Compound	System	Functional	Remark	Substitutional formation energy E_form (Pd supplied by solid palladium, Si removed to solid silicon) [eV]	Energy change on moving the impurity to this site from an equivalent site 4.6 Å below the surface [eV]
Pd in place of one Si atom 0.5 Å below the Si/Ti-terminated C54-TiSi2(131) surface	axes a < b < c	r2SCAN+rVV10 on rescaled rev-vdW-DF2 geometries	the same calculation in rev-vdW-DF2 missed its lab check on pure metals	-0.08	-1.34